First-principles data

crystal & symmetry & system & measured & theory & remark & result \\
\hline
Hg2Sb2Te5 & P-3m1 & P-3m1 ordering, 43% unlike pairs & - & DFT-LDA & doubtful: it includes the strain energy of another functional's geometry & energy of formation -0.08 eV/atom \\
Hf2Au & I4/mmm & - & - & DFT (PBEsol) & - & lowest optical phonon at the zone centre (negative if imaginary) 94.85 cm⁻¹ \\
InSe & P63/mmc & - & InSe (hexagonal): Debye temperature 190 K & PBE+D3(BJ) & - & longitudinal speed of sound in a polycrystal 3.707 km/s; transverse speed of sound in a polycrystal 1.992 km/s; elastic Debye temperature 226.3 K \\
SnMoS4 & P-6m2 & +4.5% uniaxial strain along [0001], other dimensions held & - & HSE06@PBE & - & calculated band gap 0.44 eV \\
alpha-MoSi2 & I4/mmm & at 12 GPa & - & PET-OMAD-S (machine-learned potential) & - & lowest optical phonon at the zone centre (negative if imaginary) 305.8 cm⁻¹ \\
Mg2GeO4 & P-3m1 & - & Mg2GeO4 (spinel, Fd-3m): shear modulus 110 GPa (single crystal, 298 K) & MACE-MPA-0 (machine-learned potential) & - & shear modulus (Hill average) 57.10 GPa; Young's modulus (Hill average) 145.7 GPa; elastic constant C11 159.9 GPa; elastic constant C12 72.63 GPa; elastic constant C13 56.80 GPa; elastic constant C33 308.1 GPa \\
L12 PtNi3 & Pm-3m & - & saturation moment per atom 0.415 μB (Cu3Au type, 0 K, ordered state) & r2SCAN meta-GGA & - & net moment 0.71 μB/atom \\
AsFeO3 & R3m & strained +6.75% in shear between [1-100] and [0001] & - & DFT (PBE) & - & net moment 0.00 μB/atom \\
Ir3NiSi4 & R3 & constrained to the Co3NiSi4 lattice & - & DFT-LDA & - & density of states within about 0.2 eV of the Fermi level 0.241 states/eV per atom \\
Nb3W3C5 & Cm & (001) plane strained biaxially by +1.6% & - & r2SCAN meta-GGA & - & volume 11.9 Å³/atom \\
Ti2Ni2AlSb & R3m & (0001) plane strained biaxially by +1.6% & - & DFT-LDA & - & mean electron mass 0.89 m_e \\
FeNiB2 & I-4m2 & - & - & MACE-MPA-0 (machine-learned potential) & - & volume 7.8 Å³/atom \\
Rb2MnS2 & Ibam & - & - & r2SCAN meta-GGA & not the ground state & net moment 1.00 μB/atom \\
ZrPtS4 & P2/m & - & - & PET-OMAD-S+D3(BJ) (machine-learned potential) & - & volume 18.3 Å³/atom \\
MoO3 & - & 2D form, +1.2% in-plane biaxial strain & - & HSE06@PBE & - & electron affinity 6.21 eV \\
rocksalt PbTe & Fm-3m & - & band gap 0.32 eV (298 K) & HSE06 hybrid DFT & - & calculated band gap 1.18 eV \\
AgZn2InSe4 & Pm & - & - & DFT-LDA & - & volume 24.0 Å³/atom \\
CrGeAs & Pbca & - & - & DFT (PBE) & - & net moment 0.93 μB/atom \\
BaSr2TiMoO8 & R3m & - & - & revPBE & doubtful: it includes the strain energy of another functional's geometry & energy of formation -2.60 eV/atom \\
ZnAl2S4 & Fd-3m & +0.8% uniaxial strain along [110] & - & GLLB-SC & - & calculated smallest direct gap 3.911 eV \\
ordered Sn0.5Si1.5GeC & Pmm2 & - & - & GFN1-xTB (tight binding) & - & volume 16.5 Å³/atom \\
TiSiO4 & F-43m & - & - & WC & - & bulk modulus 116 GPa \\
TaP & P-6m2 & - & - & PET-OMAD-S (machine-learned potential) & - & shear modulus (Hill average) 112.2 GPa; Young's modulus (Hill average) 283.2 GPa; elastic constant C11 268.0 GPa; elastic constant C12 119.6 GPa; elastic constant C13 167.1 GPa; elastic constant C33 405.1 GPa \\
ordered Zr0.75Ti0.25O2 & Amm2 & - & - & HSE06 hybrid DFT & - & calculated band gap 4.33 eV \\